CdSnSTe [P3m1], on the lattice of CdHgSTe by PBEsol => mean distance to the nearest neighbour 2.687 Å, mean distance from the Sn site to its 4 nearest neighbours 2.916 Å
In3Al2P4Sb [P1, No. 1], using the In3Al2As4Sb cell parameters by PBEsol => mean distance to the nearest neighbour 2.527 Å, mean distance from the P site to its 4 nearest neighbours 2.572 Å
VTiCN [P4/mmm, No. 123], +1.2% shear deformation between [001] and [110] by LDA => mean distance to the nearest neighbour 2.053 Å, shortest distance from Ti to its first shell of neighbours 2.053 Å, longest distance from Ti to its first shell of neighbours 2.081 Å
CdSiAs2 [I-42d], on the lattice of ZnSiAs2 by r2SCAN => mean distance to the nearest neighbour 2.351 Å, mean distance from the Cd site to its 4 nearest neighbours 2.538 Å
Bi2Te2S, two-dimensional crystal, uniaxially strained by +3.6% along a shortest lattice vector, transverse dimensions unchanged by PBE => mean distance to the nearest neighbour 3.040 Å, height between the outermost atoms 6.954 Å, shortest distance from Bi to its first shell of neighbours 3.028 Å, longest distance from Bi to its first shell of neighbours 3.071 Å
CaHfPd7Hg3 [Pm, No. 6], using the CaHfCu7Hg3 cell parameters by PBEsol => mean distance to the nearest neighbour 2.640 Å, mean distance from the Pd site to its first shell of neighbours 2.749 Å
RuIr [P4/mmm, No. 123], +2.25% shear deformation between [001] and [110] by PBEsol => mean distance to the nearest neighbour 2.656 Å, shortest distance from Ir to its first shell of neighbours 2.656 Å, longest distance from Ir to its first shell of neighbours 2.717 Å
Sn3Ge4Si3 [R3m], +1.8% shear strain between [1-100] and [0001] by PBEsol => mean distance to the nearest neighbour 2.499 Å, shortest distance from Si to its first shell of neighbours 2.383 Å, longest distance from Si to its first shell of neighbours 2.594 Å
TaPtS3Se, sheet, -2% biaxial strain in its plane by PBEsol => mean distance to the nearest neighbour 2.410 Å, height between the outermost atoms 3.317 Å, shortest distance from Ta to its first shell of neighbours 2.330 Å, longest distance from Ta to its first shell of neighbours 2.909 Å
ZrNbN2 [P-6m2, No. 187], +3.6% strain along [11-20], no Poisson relaxation by PBE => mean distance to the nearest neighbour 2.235 Å, shortest distance from Zr to its first shell of neighbours 2.294 Å, longest distance from Zr to its first shell of neighbours 2.327 Å
indium fluoride [Pm-3m, No. 221], using the ScF3 cell parameters by PBE => mean distance to the nearest neighbour 2.029 Å, mean distance from the In site to its 6 nearest neighbours 2.029 Å
TaNb3N4 [Pmm2], -3% biaxial strain in the (001) plane, other dimensions held by PBE => mean distance to the nearest neighbour 2.163 Å, shortest distance from Nb to its first shell of neighbours 2.161 Å, longest distance from Nb to its first shell of neighbours 2.185 Å
SnSi3 [R-3m, No. 166], using the GeSi3 cell parameters by LDA => mean distance to the nearest neighbour 2.327 Å, mean distance from the Sn site to its 4 nearest neighbours 2.480 Å
GaSbS3, two-dimensional crystal by PBEsol => mean distance to the nearest neighbour 2.385 Å, height between the outermost atoms 6.559 Å, lattice constant a 3.574 Å, lattice constant b 13.76 Å, mean distance from the Ga site to its 3 nearest neighbours 2.292 Å
Cd2Sn4S3Se3 [P2/m], on the lattice of Pb2Sn4S3Se3 by PBEsol => mean distance to the nearest neighbour 2.854 Å, mean distance from the Cd site to its 6 nearest neighbours 2.880 Å
Ga3PAsSb [Imm2, No. 44], using the In3PAsSb cell parameters by PBEsol => mean distance to the nearest neighbour 2.642 Å, mean distance from the Ga site to its 4 nearest neighbours 2.671 Å